DFT (PBEsol) gives an adatom of silicon on the Si-terminated (021) facet of HfSi<sub>2</sub> (C49) (lowest-energy surface reconstruction found within the (1×1) cell) (remark: the same calculation in r2SCAN missed its lab check on pure metals' adatoms; may include the magnetism of the slab's underside; uses lower magnetic states in which it wasn't relaxed) a diffusion barrier E<sub>m</sub> along [100] of 0.20 eV, an E<sub>f</sub> + E<sub>m</sub>, diffusion ∥ [100], stoichiometric, 300 °C of 0.55 eV and an energy barrier for migration parallel to [100] from the lowest metastable minimum on the path of 0.15 eV. RPBE ΔSCF on r2SCAN+rVV10 geometries gives a surface Ta atom (bonded to 3 N; level with the surface's top heavy atom; one of 12 alike) of bare θ-TaN(0001), ending in Ta (remark: its lab check passed, but had no case like this; its calibration, in a metal, may not carry over) an E<sub>B</sub>(Ta 4f7/2) (E<sub>F</sub> = 0, calibrated to one experimental line) of 22.57 eV. HSE06 on r2SCAN+rVV10 geometries predicts that a free-standing (100) film of 6 cation layers cut from brookite (Pbca) TiO2 (indexed on a 9.2 × 5.4 × 5.1 Å cell, at -2% biaxial strain, bare) (remark: not checked against measurements; the k-mesh can miss a band edge) has a VBM depth below the mean vacuum level of the two faces of 8.80 eV, an E<sub>ea</sub> averaged over the two sides of 4.88 eV and a computed bandgap (counting any surface states) of 3.93 eV. LAK on r2SCAN geometries gives a Zn atom (neighbours O at 1.93, 1.99, 2.01, 2.15 and 2.17 Å; nearest metal Zn at 2.76 Å; 2.98 Å from the defect) at an O vacancy holding one H (charge 0; as H on metal; the missing O was bonded to 3 Ga; nearest metals Ga at 1.8 Å, Ga at 1.9 Å, Ga at 2.3 Å, Zn at 3.1 Å and Zn at 3.2 Å) in amorphous Ga-Zn mixed oxide with a molar Ga-to-Zn ratio of 1:1 (remark: not checked against measurements; a learned potential made the glass; the isotropic part lacks core polarization; this form is never the stable one in HSE06) an isotropic part of the ⁶⁷Zn hyperfine interaction of 11.2 MHz, a ⁶⁷Zn hyperfine principal value (smallest in magnitude) of 10.2 MHz, a principal ⁶⁷Zn HFCC (middle in magnitude) of 10.3 MHz and a largest-magnitude principal value of the ⁶⁷Zn hyperfine tensor of 13.3 MHz.